Computed values

DFT-r2SCAN predicts that ordered HfGe0.5Si1.5 (Amm2) has a shear modulus of 95 GPa and a Young's modulus E of 229 GPa.
DFT-r2SCAN gives Mo4PdAu (P2/m) a shear modulus of 84 GPa and a Young's modulus E of 224 GPa.
DFT-r2SCAN predicts that Pt3NiSi4 (Pm) has a shear modulus of 82 GPa and a Young's modulus E of 215 GPa.
DFT-r2SCAN gives ThTb6Se8 (Fm-3m) a shear modulus of 40 GPa and a Young's modulus E of 103 GPa.
r2SCAN+rVV10 gives PdPtS4 (P21/c) a shear modulus of 26 GPa and a Young's modulus E of 66 GPa.
DFT-r2SCAN gives InRuSi2P5 (P1) a shear modulus of 77 GPa and a Young's modulus E of 188 GPa.
r2SCAN+U+rVV10 predicts that TiO4H4 (Fdd2) has a shear modulus of 51 GPa and a Young's modulus E of 124 GPa.
DFT-r2SCAN predicts that Al2CaSiN4 (P3121) has a shear modulus of 128 GPa and a Young's modulus E of 312 GPa.
DFT-r2SCAN gives Nb6AgBi (P4/nmm) a shear modulus of 26 GPa and a Young's modulus E of 72 GPa.
DFT-r2SCAN gives GdSn22SbO48 (Cmm2) a shear modulus of 95 GPa and a Young's modulus E of 247 GPa.
DFT-r2SCAN predicts that Ba24AuIn16P31 (P1) has a shear modulus of 21 GPa and a Young's modulus E of 55 GPa.
DFT-r2SCAN predicts that ordered YSc0.5In0.5N2 (P2/c) has a shear modulus of 110 GPa and a Young's modulus E of 275 GPa.